NaLi7Mg4Cd4Bi8 (space group I-4m2); r2SCAN+rVV10; B0: 36 GPa
CuAl2S4 (space group Fd-3m); DFT (r2SCAN); B0: 94 GPa
LiGa2Al3O8 (space group P4332); DFT (r2SCAN); B0: 207 GPa
BiScO4 (space group P-421m); r2SCAN+rVV10; B0: 168 GPa
CaCoN (space group P42/mmc); DFT (r2SCAN); B0: 109 GPa
TiPtPb (space group F-43m); DFT (r2SCAN); B0: 135 GPa
Fe3RuS8 (space group R-3); r2SCAN+rVV10; B0: 166 GPa
WMo2O6 (space group P42nm); r2SCAN+U; B0: 238 GPa
BaLaSe2 (space group R-3m); DFT-PBEsol; B0: 57 GPa
alpha-FeO(OH); r2SCAN+rVV10; B0: 125 GPa; vs measured: bulk modulus 140.3 GPa (goethite, 298 K, fitted with K' = 4.6, diamond anvil cell XRD)
Cu2SiC2O2F6 (space group P-3); r2SCAN+U+rVV10; B0: 8 GPa
Rh3Sn2Ge (space group P-62m); DFT (r2SCAN); B0: 152 GPa
Ca4YScN4 (space group P3m1); DFT (r2SCAN); B0: 59 GPa
GaRhO3 (space group P63/mmc); DFT (r2SCAN); B0: 233 GPa
Ba2ZnBi2 (space group Ibam); r2SCAN+rVV10; B0: 33 GPa
CsSc4SbS4 (space group P-6m2); DFT (r2SCAN); B0: 69 GPa
W3Si4O8S6 (space group P-1); r2SCAN+rVV10; B0: 67 GPa
HfSi2 (space group Fddd); DFT-PBEsol; B0: 147 GPa
Ru2GaAl (space group Fm-3m); r2SCAN+rVV10; B0: 231 GPa
BaAgSeF (space group P4/nmm); DFT (r2SCAN); B0: 53 GPa
NaCaCu2H6 (space group P4/mmm); DFT (r2SCAN); B0: 78 GPa
PbMnTaO5 (space group Pbam); DFT (r2SCAN); B0: 112 GPa
Rh4Cd3Pb (space group Im-3m); DFT-PBEsol; B0: 165 GPa
NbGe2 (space group P6222); DFT (r2SCAN); B0: 155 GPa